Simulation summary

Task: estimate the r²SCAN+U result for CuMnTaO6 (P4_2nm).
Answer: electric field gradient (EFG) Vzz at copper nuclei 0.75 ×10²¹ V/m², Cu-site field-gradient asymmetry parameter 1, Cu quadrupolar coupling magnitude 3.98 MHz, max. NQR freq. (Cu) 2.30 MHz, electric field gradient (EFG) Vzz at manganese nuclei 0.75 ×10²¹ V/m² and Mn-site field-gradient asymmetry parameter 0.64

Q: What does r2SCAN give for K2ClF6 (C2/m)?
A: The electric field gradient (EFG) Vzz at potassium nuclei is 1.31 ×10²¹ V/m², the K-site field-gradient asymmetry parameter is 0.34, the K quadrupolar coupling magnitude is 1.91 MHz, the max. NQR freq. (K) is 0.972 MHz, the electric field gradient (EFG) Vzz at chlorine nuclei is -52.7 ×10²¹ V/m² and the Cl-site field-gradient asymmetry parameter is 0.01.

Task: estimate the r2SCAN result for K2Zr(BO3)2 (R-3m).
Answer: electric field gradient (EFG) Vzz at potassium nuclei 1.75 ×10²¹ V/m², K-site field-gradient asymmetry parameter 0.00, K quadrupolar coupling magnitude 2.55 MHz, max. NQR freq. (K) 1.27 MHz, electric field gradient (EFG) Vzz at zirconium nuclei 1.51 ×10²¹ V/m² and Zr-site field-gradient asymmetry parameter 0.00

Q: What does r2SCAN give for RhSbF6 (Fm-3m)?
A: The electric field gradient (EFG) Vzz at rhodium nuclei is 0.00 ×10²¹ V/m², the electric field gradient (EFG) Vzz at antimony nuclei is 0.00 ×10²¹ V/m², the electric field gradient (EFG) Vzz at fluorine nuclei is 18.9 ×10²¹ V/m² and the F-site field-gradient asymmetry parameter is 0.00.

Task: estimate the r²SCAN+U result for TiGeMoO6 (P-31c).
Answer: electric field gradient (EFG) Vzz at titanium nuclei 2.23 ×10²¹ V/m², Ti-site field-gradient asymmetry parameter 0.02, Ti quadrupolar coupling magnitude 13.3 MHz, max. NQR freq. (Ti) 2.86 MHz, electric field gradient (EFG) Vzz at germanium nuclei 0.64 ×10²¹ V/m² and Ge-site field-gradient asymmetry parameter 0.02

Task: estimate the r2SCAN result for KCu3Se2 (C2/m).
Answer: electric field gradient (EFG) Vzz at potassium nuclei -1.14 ×10²¹ V/m², K-site field-gradient asymmetry parameter 0.09, K quadrupolar coupling magnitude 1.66 MHz and max. NQR freq. (K) 0.833 MHz

Task: estimate the r²SCAN+rVV10 result for C12H20Si2 (C222_1).
Answer: electric field gradient (EFG) Vzz at silicon nuclei 2.15 ×10²¹ V/m² and Si-site field-gradient asymmetry parameter 0.22

Task: estimate the r2SCAN result for Yb2FeS4 (Fd-3m).
Answer: electric field gradient (EFG) Vzz at iron nuclei 0.00 ×10²¹ V/m², electric field gradient (EFG) Vzz at sulfur nuclei 5.56 ×10²¹ V/m², S-site field-gradient asymmetry parameter 0.00, S quadrupolar coupling magnitude 9.34 MHz and max. NQR freq. (S) 4.67 MHz

Task: estimate the r2SCAN result for La3Al4Sn2 (C2/m).
Answer: electric field gradient (EFG) Vzz at tin nuclei -6.43 ×10²¹ V/m² and Sn-site field-gradient asymmetry parameter 0.04

Task: estimate the r2SCAN result for Pd7Bi2Te2 (C2/m).
Answer: electric field gradient (EFG) Vzz at bismuth nuclei -64.7 ×10²¹ V/m², Bi-site field-gradient asymmetry parameter 0.23, Bi quadrupolar coupling magnitude 660 MHz, max. NQR freq. (Bi) 110 MHz, electric field gradient (EFG) Vzz at tellurium nuclei -18.4 ×10²¹ V/m² and Te-site field-gradient asymmetry parameter 0.74

Task: estimate the r2SCAN result for Ba2GaSn6 (Fm-3m).
Answer: electric field gradient (EFG) Vzz at barium nuclei 0.00 ×10²¹ V/m², electric field gradient (EFG) Vzz at gallium nuclei 0.00 ×10²¹ V/m², electric field gradient (EFG) Vzz at tin nuclei 3.29 ×10²¹ V/m² and Sn-site field-gradient asymmetry parameter 0.00

Task: estimate the r2SCAN result for Hf4Ir7Ge6 (Im-3m).
Answer: electric field gradient (EFG) Vzz at hafnium nuclei 46.2 ×10²¹ V/m², Hf-site field-gradient asymmetry parameter 0.00, Hf quadrupolar coupling magnitude 3766 MHz, max. NQR freq. (Hf) 807 MHz, electric field gradient (EFG) Vzz at germanium nuclei 1.06 ×10²¹ V/m² and Ge-site field-gradient asymmetry parameter 0.00